First-principles data

| compound | functional | remark | result | measured |
|---|---|---|---|---|
| tetragonal Ga2AsP(100) [zincblende (110)] on cubic calcium fluoride (110) | r2SCAN+rVV10 with HSE06 band edges | - | ΔE_v (Ga2AsP relative to CaF2) 5.98 eV; ΔE_c (Ga2AsP relative to CaF2) -1.75 eV | - |
| monoclinic titanium trisulfide (001) on rhombohedral ScAlCO(01-12) | r2SCAN+rVV10 with HSE06 band edges | - | ΔE_v (TiS3 relative to ScAlCO) -0.56 eV; ΔE_c (TiS3 relative to ScAlCO) -0.64 eV | - |
| cubic cadmium selenide (110) on tetragonal Ga2AsP(112) [zincblende (110)] | r2SCAN+rVV10 with HSE06 band edges | - | ΔE_v (CdSe relative to Ga2AsP) -0.83 eV; ΔE_c (CdSe relative to Ga2AsP) -1.20 eV | - |
| F-43m GaP(100) on F-43m ZnS(100), fit 2 | r2SCAN+rVV10 with dielectric-dependent hybrid r2SCAN band edges | - | ΔE_v (GaP relative to ZnS) 0.95 eV | the interface of ZnS with GaP: valence band offset 0.83 eV (GaP's edge is the higher) |
| tetragonal lead titanate (100) on cubic calcium sulfide (100) | r2SCAN+rVV10 with HSE06 band edges | - | ΔE_v (PbTiO3 relative to CaS) -1.06 eV; ΔE_c (PbTiO3 relative to CaS) -1.59 eV | - |
| cubic Cu3VS4(110) on trigonal silica(10-10) | r2SCAN+rVV10 with HSE06 band edges | - | ΔE_v (Cu3VS4 relative to SiO2) 2.94 eV; ΔE_c (Cu3VS4 relative to SiO2) -2.93 eV | - |
| tetragonal zinc tin antimonide (100) on rhombohedral cuprous ferrite (01-12) | r2SCAN+rVV10 with HSE06 band edges | - | ΔE_v (ZnSnSb2 relative to CuFeO2) 0.90 eV; ΔE_c (ZnSnSb2 relative to CuFeO2) -0.45 eV | - |
| cubic SiGe(110) on rhombohedral molybdenum disulfide (0001) | r2SCAN+rVV10 with HSE06 band edges | - | ΔE_v (SiGe relative to MoS2) 0.43 eV; ΔE_c (SiGe relative to MoS2) 0.02 eV | - |
| tetragonal tungsten trioxide (001) on rhombohedral sodium azide (01-12) | r2SCAN+rVV10 with HSE06 band edges | - | ΔE_v (WO3 relative to NaN3) -0.90 eV; ΔE_c (WO3 relative to NaN3) -4.47 eV | - |
| monoclinic aluminum niobate (001) on hexagonal lanthanum fluoride selenide (10-10) | r2SCAN+rVV10 with HSE06 band edges | - | ΔE_v (AlNbO4 relative to LaSeF) -3.04 eV; ΔE_c (AlNbO4 relative to LaSeF) -0.37 eV | - |
| orthorhombic calcium chloride (110) on monoclinic ditellurium pentoxide (10-1) | r2SCAN+rVV10 with HSE06 band edges | - | ΔE_v (CaCl2 relative to Te2O5) 0.37 eV; ΔE_c (CaCl2 relative to Te2O5) 4.08 eV | - |
| triclinic magnesium pyrovanadate (001) on cubic lead sulfide (110) | r2SCAN+rVV10 with HSE06 band edges | - | ΔE_v (Mg2V2O7 relative to PbS) -3.58 eV | - |
| tetragonal InGaAs2(112) [zincblende (110)] on tetragonal silver indium selenide (110), coincidence cell 2 | r2SCAN+rVV10 with HSE06 band edges | not checked against measurements | ΔE_v (InGaAs2 relative to AgInSe2) 0.56 eV; ΔE_c (InGaAs2 relative to AgInSe2) 0.24 eV | - |
| tetragonal zirconium silicate (110) on cubic magnesium oxide (100) | r2SCAN+rVV10 with HSE06 band edges | - | ΔE_v (ZrSiO4 relative to MgO) -1.74 eV; ΔE_c (ZrSiO4 relative to MgO) -1.94 eV | - |
| orthorhombic Ba2ZnSb2(110) on trigonal lanthanum oxide (0001) | r2SCAN+rVV10 with HSE06 band edges | - | ΔE_v (Ba2ZnSb2 relative to La2O3) 3.28 eV; ΔE_c (Ba2ZnSb2 relative to La2O3) -1.38 eV | - |
| orthorhombic Na2PtO2(001) on cubic chromium nitride (100) | r2SCAN+rVV10 with HSE06 band edges | - | ΔE_v (Na2PtO2 relative to CrN) -0.54 eV; ΔE_c (Na2PtO2 relative to CrN) 1.03 eV | - |